Calculated properties

Formula, Symmetry, System, Theory, Remark, Result
low-cristobalite SiO2(101) carrying 4.9 single (Q³) SiOH groups per 100 Å², -, "reaction Zr-O-H* + GaMe3 → Zr-O-GaMe2* + CH4 (next cycle's ligand exchange; following O-H* + ZrCl4 → O-ZrCl3* + HCl and then O-ZrCl3* + H2O → O-ZrCl2(OH)* + HCl and then O-ZrCl2(OH)* + H2O → O-ZrCl(OH)2* + HCl and then O-ZrCl(OH)2* + H2O → O-Zr(OH)3* + HCl; the grafted Zr is bonded to one O and one OH of the surface), 1.63 nm² cell", r2SCAN+rVV10, -, length of the new Ga-O bond in the product 1.88 Å
Nb1 Si2, P6222, "Bi_{Nb} center, rich limits set by the pure elements or spontaneous vacancies, ignoring other compounds", PBEsol on r2SCAN geometries, not checked against measurements, "solution energy (Nb-rich, Bi from bulk Bi) 6.18 eV; solution energy (Si-rich, Bi from bulk Bi) 4.20 eV"
"Si(100)-(2×1), with one H on each dimer atom", -, "reaction Si-H* + Sn(iPr)(NMe2)3 → Si-Sn(iPr)(NMe2)2* + HNMe2 (ligand exchange on a hydrogen-ended surface), 1.18 nm² cell", r2SCAN+rVV10, not checked against measurements, "adsorption energy before reaction (negative if bound) -0.67 eV; reaction energy (from the separated reactants to the separated products) -0.88 eV; reaction energy (from the separated reactants to the separated products, at the best site found) -1.12 eV; reaction energy (from the separated reactants to the adsorbed products, before desorption) -0.62 eV"
ordered Hf0.5Zr0.5O2, Pc, "Al_{Zr}–C_{O} pair, polar orthorhombic phase, Hf and Zr in alternate (001) planes, charge 0, spin 1/2, on the O site with 1 Hf and 2 Zr at a mean 2.11 Å, about C1 symmetry", PBEsol on HSE06 geometries, -, net spin on all the Al atoms 0.01 electrons; net spin on all the C atoms 0.70 electrons; net spin on all the Hf atoms 0.03 electrons; net spin on all the O atoms 0.23 electrons; net spin on all the Zr atoms 0.03 electrons
Al2O3/GaN(0001), -, "O vacancy with added 2 H (charge 0; 0.7 Å into the amorphous Al2O3 from the interface at the Ga face (0001) of GaN; nearest its centre are H at 0.9 Å, H at 1.4 Å and Ga at 1.6 Å) in a stack", PBEsol on HSE06 geometries, atoms' shifts narrowly missed their lab check; one small model of the interface; the glass has partly ordered, initial-state Ga 2p binding-energy shift caused by the defect (one atom 1.6 Å from the defect's centre) 0.24 eV; initial-state Al 2p binding-energy shift caused by the defect (one atom 2.0 Å from the defect's centre) 0.11 eV; initial-state Al 2p binding-energy shift caused by the defect (one atom 2.4 Å from the defect's centre) 0.16 eV; initial-state O 1s binding-energy shift caused by the defect (one atom 2.5 Å from the defect's centre) 0.16 eV; initial-state O 1s binding-energy shift caused by the defect (one atom 2.6 Å from the defect's centre) -0.37 eV; initial-state N 1s binding-energy shift caused by the defect (one atom 2.7 Å from the defect's centre) 0.02 eV
Ni(111) with 4.8 Br per nm² on its terrace, -, "etch step *NiBr + *Br → NiBr2(g) (the Ni is an adatom, and takes Br from the terrace), 0.83 nm² cell", r2SCAN+rVV10, -, "Ni-Br distance at the transition state (a bond that the reaction forms) 3.02 Å; Ni-Br distance at the transition state (a bond that the reaction breaks, shorter of two) 2.46 Å; Ni-Br distance at the transition state (a bond that the reaction breaks, longer of two) 2.56 Å; lower bound on the transition state's imaginary frequency 77 cm-1"
zero-bias MIM junction of FE Hf0.5Zr0.5O2(001) (Pca2_1) with W(110) on both sides, -, "8 cation planes thick, ordered alloy, bcc W strained to fit the film, abrupt single-domain model, polarization counted from cubic fluorite, with Zr in place of all the outermost cations at its top interface, polarized away from the top interface, planes counted from the interface that the polarization points away from", r2SCAN+rVV10, not checked against measurements, density of states at the Fermi level in cation plane 1 0.090 per eV per cation; density of states at the Fermi level in cation plane 2 0.0058 per eV per cation; density of states at the Fermi level in cation plane 3 0.00028 per eV per cation; density of states at the Fermi level in cation plane 4 2.3e-05 per eV per cation; density of states at the Fermi level in cation plane 5 4.9e-05 per eV per cation; density of states at the Fermi level in cation plane 6 0.00059 per eV per cation
Be1 Te1, F-43m, "in tension along [100], other stresses relaxed", DFT (PBEsol), not checked against measurements; in r2SCAN an instability sets in before the peak, engineering tensile strain at the peak stress 45 %
3C-SiC, F-43m, "Rh on Si's site, net spin 1 μB at charge 0 and 2 μB at charge -1", HISS, such values missed their lab check, emission width at 0 K (hole capture at charge -1) 0.35 eV
amorphous gallium zinc oxide with an atomic Ga:Zn ratio of 1:1, -, "O atom (bonded to 2 Ga and 2 Zn at 1.84 to 2.41 Å), defect-free, quenched sample 8", LAK on r2SCAN geometries, such values missed their lab check; a learned potential made the glass, quadrupole coupling C_Q of ¹⁷O 4.32 MHz
cubic Y2O3, Ia-3, "interstitial O, net spin 0 μB at charge 0 and 1 μB at charge -1, in a metastable form at charge 0", DD-r2SCAN, a lower electronic state was found; one charge is never the lowest (negative U); from an extrapolated curve; such values missed their lab check, "relaxation energy (charge -1, from the geometry of charge 0) 4.92 eV"
gaseous C2HF5, -, name: pentafluoroethane, G0W0@ωB97X-D3(BJ)//ωB97X-D3(BJ), -, "binding energy of occupied level 7 (counted from the highest, with levels of like energy grouped) 19.8 eV; binding energy of occupied level 8 (counted from the highest, with levels of like energy grouped) 19.9 eV"
gaseous SiMe3(dmae), -, name: (2-dimethylaminoethoxy)trimethylsilane, G0W0@ωB97X-D3(BJ)//ωB97X-D3(BJ), -, "binding energy of occupied level 7 (counted from the highest, with levels of like energy grouped) 13.3 eV; binding energy of occupied level 8 (counted from the highest, with levels of like energy grouped) 13.6 eV; binding energy of occupied level 9 (counted from the highest, with levels of like energy grouped) 14.1 eV; binding energy of occupied level 10 (counted from the highest, with levels of like energy grouped) 14.3 eV; binding energy of occupied level 11 (counted from the highest, with levels of like energy grouped) 14.7 eV; binding energy of occupied level 12 (counted from the highest, with levels of like energy grouped) 15.0 eV"
cubic BN, -, "Si_{B}–V_{B} pair, charge +1, spin 3/2, about Cs symmetry, nucleus: N with 2 B at 1.52 Å and 1 Si at 1.65 Å, 2.6 Å from the atom with the most spin", PBEsol on HSE06 geometries, -, isotropic ¹⁴N hyperfine coupling a 15.3 MHz; axial ¹⁴N hyperfine coupling b (A∥ = a + 2b) 5.14 MHz; quadrupole coupling eQVzz/h of ¹⁴N -0.71 MHz; net spin on the atom (in its Voronoi cell) 0.316 electrons
gaseous Ti(NMe2)3(SMe), -, name: tris(dimethylamido)(methanethiolato)titanium, ωB97M-V//ωB97X-D3(BJ), -, Ti 3d share of the extra electron's orbital in the relaxed anion 92 %; root-mean-square radius of the extra electron's orbital in the relaxed anion 1.2 Å
"amorphous multicomponent oxide with In, Ga and Zn cations in a mole ratio of 2:3:1", -, "O atom (bonded to 1 In and 2 Ga; 3.49 Å from the defect) at an O vacancy (charge 0; the missing O was bonded to 1 In and 2 Ga; nearest metals In at 1.6 Å, Ga at 1.8 Å, Ga at 2.1 Å, In at 2.9 Å and In at 3.6 Å)", HSE06 on r2SCAN geometries, such values missed their lab check; a learned potential made the glass, quadrupole coupling C_Q of ¹⁷O -3.52 MHz
TiN(111)–Hf0.5Zr0.5O2–TiN(111) sandwich structure with Hf0.5Zr0.5O2 in the orthorhombic phase, -, O atom (bonded to 2 Ti at 2.14 to 2.33 Å and 3 Zr at 2.22 to 2.37 Å; 2.4 Å from the defect's centre; 1.5 Å outside the electrode's outer plane that the polarization points towards) at a Ti vacancy (in the electrode's outer plane that the polarization points towards) in a stack, PBEsol ΔSCF on r2SCAN geometries, atoms' shifts narrowly missed their lab check; one small model of the interface; atoms move off their sites; the stack's own moments are left out; the oxide's binding energies are probably too high, "core-level O 1s binding energy (from the Fermi level, calibrated to one measured line) 531.41 eV"
Al7 B1 N8, Cm, "Re_{Al} center, an ordered alloy, on the 4b site with 4 N neighbours at a mean 1.90 Å", DFT (r2SCAN), this charge state isn't settled, "distance from the Re atom to its nearest neighbour, N (charge 0) 1.95 Å; displacement of the Re atom from the lattice site (charge 0) 0.33 Å; distance from the Re atom to its nearest neighbour, N (charge -2) 2.06 Å; displacement of the Re atom from the lattice site (charge -2) 0.46 Å; distance from the Re atom to its nearest neighbour, N (charge -3) 2.15 Å; displacement of the Re atom from the lattice site (charge -3) 0.59 Å"
"ZrO2 + 6.25 at.% Er (cation basis), orthorhombic Pbca, antipolar, with 1.56% of O sites empty to balance the dopant charge", -, "clamped to the polar phase's (001) plane at -2% biaxial strain, in its own lowest orientation, one quasi-random Zr30Er2O63 cell", r2SCAN+rVV10, not checked against measurements, shortest edge of the pseudocubic cell 4.974 Å; middle edge of the pseudocubic cell 5.173 Å; longest edge of the pseudocubic cell 5.281 Å
"amorphous multicomponent oxide with In, Ga and Zn cations in a mole ratio of 3:1:1", -, "In atom (bonded to 6 O; 3.95 Å from the defect) at interstitial H (charge -1; as H on metal; nearest metals Zn at 1.6 Å, In at 1.9 Å, In at 2.3 Å, Zn at 3.0 Å and Zn at 3.5 Å)", LAK on r2SCAN geometries, "such values missed their lab check, which had only other elements; a learned potential made the glass; usually not the lowest form at this charge", quadrupole coupling C_Q of ¹¹⁵In -130 MHz
beta-Ga2O3, C2/m, "Be on Ga's site next to a vacancy of O, charge +1, at a 4-fold site of Ga and a 3-fold site of O, Cs symmetry", RPBE at r2SCAN's lattice, -, mean distance from Be to 3 O neighbours (for the defect's Be) 1.563 Å
MgO, Fm-3m, "Pt on Mg's site, charge -1, spin 1/2, about D4h symmetry, nucleus: Mg with 6 O at 2.09 to 2.13 Å, 2.95 Å from the atom with the most spin, mean of 4 alike", r2SCAN on HSE06 geometries, -, quadrupole coupling eQVzz/h of ²⁵Mg -1.64 MHz; net spin on the atom (in its Voronoi cell) -0.002 electrons
wet-etch step in which aqueous F⁻ breaks the Si-Ge bond of the SiGe cluster model Si(OH)F2-GeH3, -, "3 further explicit waters, etchant at 1 mol/L, an alternative to the lowest path found, associative path", DLPNO-CCSD(T)/CBS//B3LYP-D4 plus ωB97M-V/SMD solvation, this method missed its lab check; ωB97M-V's barriers for Ge and SiGe are far above those from measured etch rates, Gibbs energy barrier at 25 °C (largest rise from the reactants or any minimum reached first) 47.9 kJ/mol
lone Zn adatom at a square-microfaceted A step on Hf(0001), -, -, r2SCAN+rVV10, this method missed its lab check on metal adatoms; the program warned about an electronic state; the slab's magnetism may be an artefact, "adsorption energy at the step's foot, from the free atom (negative if bound) -2.446 eV"